Computed values

CH3I adsorbed on Ir(111) | rev-vdW-DF2 (remark: this method missed its lab check) | adsorption energy (negative if bound) -1.06 eV | formation energy (against CH4(g), HI(g) and H2(g)) -0.40 eV
aqueous conversion of [Ga(C2H8N2)2(H2O)2]³⁺ (octahedral, singlet, ligand bound by 4 amine N) to [Ga(C2H8N2)(C2H9N2)(OH)(H2O)]³⁺ (trigonal bipyramidal, singlet, ligand bound by 3 amine N, protonated at amine N), balanced by liquid water; ligand, in any protonation state: ethylenediamine | r²SCAN-D4/SMD//B3LYP-D4 with no outer waters (remark: not checked against measurements) | standard Gibbs energy change at 25 °C 18.3 kJ/mol
the reaction SiH2OC(CF3)(CHC(CF3)(O))* → SiHOC(CF3)(CHC(CF3)(O))* + H* on Ru(0001) | rev-vdW-DF2 (remark: this method missed its lab check) | activation barrier from the adsorbed reactant 0.05 eV
5-layer stack of WSe2 in AbA BaB CbC BaB AbA stacking, sites labeled bottom to top, uppercase for anions and lowercase for cations | optB86b-vdW (remark: not checked against measurements) | mean electrostatic potential at layer 2's atoms minus layer 1's (from the bottom) 9.8 mV | mean electrostatic potential at layer 3's atoms minus layer 2's (from the bottom) 48.7 mV | mean electrostatic potential at layer 4's atoms minus layer 3's (from the bottom) -48.7 mV | mean electrostatic potential at layer 5's atoms minus layer 4's (from the bottom) -9.8 mV
the aqueous cleavage of the Si-H bond of Si(SiH3)3-H (a cluster model of silicon) by HF, 3 further explicit waters, etchant at 1 mol/L, direct path with no adduct | DLPNO-CCSD(T)/CBS//B3LYP-D4 plus ωB97M-V/SMD solvation (remark: this method missed its lab check; the change with temperature is unreliable) | log10 of the Eyring rate per bond in s⁻¹ (80 °C, 1 mol/L of etchant) -7.0
dissociative electron attachment to gas-phase B2(OH)4 yielding H⁻ and HOB(OH)B(O)OH, parent molecule: tetrahydroxydiboron | B2GP-PLYP-D3(BJ)//ωB97X-D3(BJ) (remark: not checked against measurements) | thermochemical threshold energy at 0 K 4.06 eV
reaction SiHN(CH3)2* → N(CH3)2* + SiH* on Si-terminated PtSi(011) (axes b < a < c) | rev-vdW-DF2 (remark: this method missed its lab check) | activation barrier from the adsorbed reactant 0.56 eV
aqueous-phase Si–O bond scission in the SiO2 cluster model Si(OSiH3)F2-OSiH3 by HF in the presence of H3PO4, extra explicit H2O: 3, etchant: 1 mol/L, preassociated, mechanism: associative | PBE0-D3(BJ)/SMD//B3LYP-D4 (remark: this method missed its lab check) | Gibbs energy barrier at 25 °C (largest rise from the reactants or any minimum reached first) 57.3 kJ/mol | log10 of the Eyring rate per bond in s⁻¹ (25 °C, 1 mol/L of preassociated etchant) 2.8
amorphous HfF4, reaction Hf(TMEDA)* + 4 F* → Hf vacancy + HfF4(TMEDA)(g) (TMEDA = tetramethylethylenediamine) at a top Hf atom (originally bonded to 6 F), 1.39 nm² cell | rev-vdW-DF2//r²SCAN+rVV10 (remark: not checked against measurements; one site of one small amorphous model) | desorption energy of the etch product 2.33 eV
InGaZnO4 (amorphous, low density, 4.75 g/cm³), Zn atom (bonded to 3 O and 1 H; to 4 O without the defect; 1.88 Å from the defect) at an O vacancy holding one H (charge +1; as H on metal; the missing O was bonded to 1 Ga and 3 Zn; nearest metals Ga at 1.7 Å, Zn at 2.0 Å, Zn at 2.3 Å, Zn at 2.6 Å and Ga at 3.8 Å) | LAK on r²SCAN geometries (remark: such values missed their lab check; a learned potential made the glass) | quadrupole coupling C_Q of ⁶⁷Zn 27.4 MHz
Mo(PF3)2* → Mo(PF3)* + PF3* on Si-terminated tetragonal MoSi2(112) | rev-vdW-DF2 (remark: this method puts whole depositions too far uphill) | reaction energy (each species adsorbed separately) 1.30 eV
gaseous (SiCl3)2O, name: hexachlorodisiloxane | ωB97X-D3(BJ) | Hirshfeld charge on each Cl atom -0.08 e | Hirshfeld charge on each Si atom 0.42 e | Hirshfeld charge on the O atom -0.34 e
the gas-phase reaction Hf(MeCp)2(CH3)2 + B(OH)(OSiH3)2 → Hf(OB(OSiH3)2)(MeCp)(CH3)2 + MeCpH, second reactant: a molecular model of boron's hydroxyl; surface modeled: silica; MeCpH: 1-methylcyclopentadiene | ωB97M-V//ωB97X-D3(BJ) (remark: not checked against measurements; part of the path wasn't followed, so the barrier may be higher) | activation enthalpy at 298 K (from separated reactants, singlet path) 79.7 kJ/mol
the gas-phase ion-pair formation e⁻ + InH(NH2)2 → In(NH2)2⁺ + H⁻ + e⁻ | r²SCAN-D4//ωB97X-D3(BJ) (remark: not checked against measurements) | thermochemical threshold energy at 0 K 8.96 eV
densified amorphous SiO2, one Xe atom, at one cell's bottleneck, in a ring of 7 Si and 7 O atoms, centred 1.89 Å from the nearest atom of the undisturbed glass, closest contact Xe to O 2.73 Å | transition-state theory on r²SCAN+rVV10 (remark: not checked against measurements; the glass is a bond-switching model; uncertain by an order of magnitude or more; a real film may be far more permeable) | log10 of the permeability in mol/(m s Pa) (that cell's, dilute gas, 25 °C) -92.4 | log10 of the permeability in mol/(m s Pa) (that cell's, dilute gas, 200 °C) -63.7 | log10 of the permeability in mol/(m s Pa) (that cell's, dilute gas, 400 °C) -49.1 | log10 of the permeability in mol/(m s Pa) (that cell's, dilute gas, 900 °C) -34.4
gaseous Ru(CO)(NH3), name: ammine(carbonyl)ruthenium | ωB97M-V//ωB97X-D3(BJ) | Ru 4d share of the orbital emptied by vertical ionization 100 % | root-mean-square radius of the orbital emptied by vertical ionization 1.1 Å
overall reaction Ta(CH3O)5 (g) + 5 AlI3 (g) → Ta (s) + 5 Al(CH3O)I2 (g) + 5/2 I2 (g) | RPBE//rev-vdW-DF2 (remark: this method missed its lab check, putting depositions too far uphill) | electronic reaction energy 4.59 eV | reaction free energy with each gas at 1 bar (200 °C) 3.34 eV | reaction free energy with each gas at 1 bar (300 °C) 3.08 eV | reaction free energy with each gas at 1 bar (400 °C) 2.83 eV
gas-phase dissociative electron attachment e⁻ + Ti(OMe)3 → Ti(OMe)2 + OCH3⁻ | r²SCAN-D4//ωB97X-D3(BJ) (remark: not checked against measurements) | thermochemical threshold energy at 0 K 3.17 eV
ZnO (zinc monoxide), Cu_Zn-H_i, charge 0, Cs symmetry, local vibrational mode: the highest of 4, mainly a stretch of O-H | r2SCAN | anharmonic fundamental wavenumber (along this mode alone) 3023 cm-1 | anharmonic first-overtone wavenumber 5773 cm-1 | anharmonic fundamental wavenumber (with D in place of H) 2254 cm-1 | anharmonic H/D wavenumber ratio 1.341 | anharmonic change of the wavenumber (from the harmonic one) -8.1 %
polar orthorhombic (Pca21) ZrO2 with Ti on 6.25% of the cation sites, (111) film at -1% biaxial strain, one quasi-random Zr30Ti2O64 cell, uniform polarization reversal with the polar and spacer layers swapping roles | LDA (remark: not checked against measurements) | switching barrier 38.4 meV per formula unit | energy of the reversed state relative to the start, with the dopants left in place 0.0 meV per formula unit | spontaneous polarization (half the charge switched along c) 59.6 μC/cm²
monoclinic hafnium(IV) oxide [P21/c], point defect Pb_Hf | G0W0 from r²SCAN + r²SCAN relaxation energies (remark: spin-orbit coupling matters here, and is left out; the host's gap may be too narrow; the carriers probably lie mostly on the host's atoms; not converged with the cell's size; not checked against measurements) | transition level above valence band (0/-2) 3.09 eV
In-Ga-O in the amorphous phase (In:Ga at. ratio 3:1), O atom (bonded to 3 In; 3.97 Å from the defect) at an O vacancy (charge +2; the missing O was bonded to 4 In and 1 Ga; nearest metals Ga at 2.2 Å, In at 2.2 Å, In at 2.4 Å, In at 2.5 Å and In at 2.6 Å) | HSE06 on r²SCAN geometries (remark: such values missed their lab check; a learned potential made the glass; includes a lasting rearrangement of the glass) | quadrupole coupling C_Q of ¹⁷O 5.91 MHz
amorphous Al2O3 with a surface F density of 7.2 nm⁻², reaction F* + aniline → NHPh* + HF, cell footprint 1.11 nm², gas pressure set to 10 Pa | transition-state theory on rev-vdW-DF2//r²SCAN+rVV10 (remark: not checked against measurements; one patch of a glass that a learned potential made; the slab has a lower form) | Arrhenius activation energy of desorption of the gaseous product (250 °C) 0.29 eV | log10 of the rate constant of desorption of the gaseous product in s⁻¹ (250 °C) 12.4
solid Ni(C12H28NP2Se)2 (C12H28NP2Se has SMILES CC(C)P(N=P([Se-])(C(C)C)C(C)C)C(C)C), molecular crystal, SG P21/c, 2 f.u./primitive cell | rev-vdW-DF2 (remark: this method missed its lab check on differences between like compounds) | change in zero-point energy on sublimation -3.6 kJ/mol